DFT results

Q: What does r2SCAN shifted to the HSE06 gap give for TbZn3As3 (P63/mmc) (remark: 4f levels left out)?
A: The calculated absorption edge offset above Eg is 1.11 eV, the direct-transition absorption onset at α = 10 × 10⁴ cm⁻¹ is 2.16 eV, the optical absorption coefficient for vertical transitions at a wavelength of 589 nm is 8.0 per μm and the ideal solar cell efficiency η (thickness L = 0.5 μm, direct absorption) is 6.9 %.

Task: estimate the DFT (r2SCAN) result for Fe3Ni (P4/mmm).
Answer: imaginary part of the interband dielectric function at 3 eV 14 and imaginary part of the interband dielectric function at 5 eV 5.9

Q: What does DFT (r2SCAN) give for Nb2PdPt (Cmmm)?
A: The resistivity–mean free path product along the worst axis is 8.08 ×10⁻¹⁶ Ω m².

Q: What does DFT (r2SCAN) give for Pd6Ga2Al (P42/mnm)?
A: The imaginary part of the interband dielectric function at 0.5 eV is 77, the imaginary part of the interband dielectric function at 0.75 eV is 70, the imaginary part of the interband dielectric function at 1 eV is 34, the imaginary part of the interband dielectric function at 1.25 eV is 19, the imaginary part of the interband dielectric function at 1.5 eV is 15 and the imaginary part of the interband dielectric function at 2 eV is 12.

Q: What does DFT (r2SCAN) give for LaNi3In2 (P-62m)?
A: The mean net atomic charge of La from Bader analysis is 1.44 e, the mean net atomic charge of Ni from Bader analysis is -0.47 e and the mean net atomic charge of In from Bader analysis is -0.02 e.

Q: What does DFT (r2SCAN) give for HfNb3C4 (Pm-3m)?
A: The CIELAB lightness L* is 67, the CIE 1976 a* coordinate is 6, the CIE b* is 2 and the CIELAB chroma is 6.

Q: What does r2SCAN+rVV10 give for Eu(NH3)2Br2 (C2/m)?
A: The energy separation to the next valence band of the same spin is 0.05 eV.

Q: What does DFT (r2SCAN) give for Rb2NaHgF6 (I4/m)?
A: The energy separation to the next valence band of the same spin is 0.80 eV and the energy distance to the opposite-spin VBM is 0.22 eV.

Q: What does r2SCAN+U give for MgNiFe4O8 (C2/m)?
A: The shear modulus μ is 79.3 GPa, the Young's modulus is 209 GPa, the Poisson ratio is 0.32, the D_calc is 4.93 g/cc, the bulk modulus under hydrostatic loading is 191 GPa and the universal elastic anisotropy index is 0.24.

Task: estimate the DFT (r2SCAN) result for Ag2Au8Zn (C2/m).
Answer: N(EF) including spin-orbit coupling 0.26 per eV per atom

Task: estimate the r2SCAN shifted to the HSE06 gap result for tripotassium hydrogen diselenate (K3HSe2O8) (C2/c).
Answer: refractive index in the long-wavelength limit 1.61, ε∞ 2.59, real part of the complex refractive index at 589 nm 1.62, zero-frequency electronic birefringence Δn(0) 0.055, optical anisotropy Δn (589 nm) 0.057 and Abbe value 59

Task: estimate the DFT (r2SCAN) result for Ca3NiIn3Ge2 (P-62m) (remark: metallic, and in good metals electrons carry most of the heat).
Answer: ratio of bulk modulus to shear modulus 1.41, speed of longitudinal sound waves 4.64 km/s, transverse sound velocity 2.80 km/s, vm 3.10 km/s, Debye temperature θD 327 K and amorphous limit of the lattice thermal conductivity 0.72 W/m·K

Task: estimate the r2SCAN+rVV10 shifted to the HSE06 gap result for C17H18ClNO (P-1).
Answer: refractive index in the long-wavelength limit 1.74, ε∞ 3.01, real part of the complex refractive index at 589 nm 1.78, zero-frequency electronic birefringence Δn(0) 0.261, optical anisotropy Δn (589 nm) 0.300 and Abbe value 25

Q: What does DFT (r2SCAN) give for Sr4Rh2Zn3 (C2/m)?
A: The cell volume per atom is 26.9 Å3/atom.

Task: estimate the DFT (r2SCAN) result for HfPdSb (Pnma).
Answer: wavelength at the reflectance minimum 440 nm and reflectivity at the dip wavelength 44 %

Task: estimate the DFT (r2SCAN) result for Rb2CmO3 (C2/m).
Answer: mean atoms-in-molecules (AIM) basin volume for Rb 24.2 Å³, mean Bader volume per curium atom 16.8 Å³ and mean atoms-in-molecules (AIM) basin volume for O 16.1 Å³

Task: estimate the DFT (r2SCAN) result for NaAgCl3 (R-3c).
Answer: ΔEf -1.13 eV atom⁻¹

Q: What does DFT (r2SCAN) give for Na6Be2O5 (P42/mnm)?
A: The mean net atomic charge of Na from Bader analysis is 0.85 e, the mean net atomic charge of Be from Bader analysis is 1.73 e and the mean net atomic charge of O from Bader analysis is -1.71 e.

Q: What does hybrid DFT (HSE06) give for HgFeF6 (P-1)?
A: The calculated E_gap is 2.22 eV.

Task: estimate the DFT (r2SCAN) result for the 119Sn Mössbauer effect in La2ScAg3Sn4 (P-4m2).
Answer: mean IS (vs. CaSnO3 or SnO2) 1.91 mm/s

Q: What does DFT (r2SCAN) give for Hg2SiF8 (C2/m)?
A: The cell volume per atom is 13.4 Å3/atom.

Q: What does DFT (r2SCAN) give for V2WMo2 (C2/m)?
A: The C44 is 86.3 GPa, the C55 is 92.3 GPa, the C66 is 131 GPa, the C15 is -20.4 GPa, the C25 is -15.7 GPa and the C35 is 31.0 GPa.

Task: estimate the r2SCAN+rVV10 result for Rb2BiTe2 (Cmc21).
Answer: calculated E_gap 0.38 eV

Q: What does r2SCAN+rVV10 give for Rb2BiScTe4 (P2/m)?
A: The conduction-band density-of-states effective mass is 1.6 m₀, the CB effective density of states at 300 K is 5.2e+19 cm⁻³, the energy separation to the next conduction band is 0.09 eV, the effective mass of holes is 1.4 m₀, the m*_DOS,h is 2.2 m₀ and the Nv at 300 K is 8e+19 cm⁻³.

Task: estimate the DFT (r2SCAN) result for Fe4Rh (I4/m).
Answer: electric field gradient Vzz at Fe 0.74 ×10²¹ V/m², asymmetry parameter η of the Fe EFG tensor 0.03, electric field gradient Vzz at Rh 1.28 ×10²¹ V/m² and asymmetry parameter η of the Rh EFG tensor 0.00

Task: estimate the DFT (r2SCAN) result for Ca3Ag3SiP2 (P-62m).
Answer: ΔEf -0.74 eV atom⁻¹

Task: estimate the DFT (r2SCAN) result for WRh5Pt2 (I4/mmm).
Answer: calculated SOC-corrected band gap 0.00 eV

Q: What does DFT (r2SCAN) give for Sr2HfPt4Ga3 (P-4m2)?
A: The volume-normalized absorption cross section of a small nanosphere in water (400–700 nm) is 22 μm²/μm³ and the volume-normalized absorption cross section of a small nanosphere in water (700–1350 nm) is 5.8 μm²/μm³.

Task: estimate the DFT (r2SCAN) result for CsK2MgF5 (Immm).
Answer: Cs 5p orbital occupancy per atom 5.9, band center ε_5p − E_VBM of occupied Cs states -4.71 eV, K 3p orbital occupancy per atom 6.0, band center ε_3p − E_VBM of occupied K states -9.74 eV, F 2p orbital occupancy per atom 5.8 and band center ε_2p − E_VBM of occupied F states -0.78 eV

Task: estimate the DFT (r2SCAN) result for Mn3C2 (Pnma).
Answer: resistivity–mean free path product along the worst axis 62.2 ×10⁻¹⁶ Ω m²

Q: What does DFT (r2SCAN) give for Rh3IrGa4 (P4/mmm)?
A: The unscreened intraband plasma energy is 5.06 eV, the energy of the lowest-lying plasmon is 19.61 eV, the total solar absorptance of an opaque surface is 47 %, the light transmittance τv of a 10 nm layer is 27 %, the hyperbolic spectral bandwidth Δ(ħω) is 0.00 eV and the average interband ε₂ between 800 and 2500 nm is 20.

Q: What does DFT (r2SCAN) give for Y2RhSi3 (P6/mmm) (remark: metallic, and in good metals electrons carry most of the heat)?
A: The ratio of bulk modulus to shear modulus is 1.61, the speed of longitudinal sound waves is 6.20 km/s, the transverse sound velocity is 3.62 km/s, the vm is 4.01 km/s, the Debye temperature θD is 446 K and the amorphous limit of the lattice thermal conductivity is 1.0 W/m·K.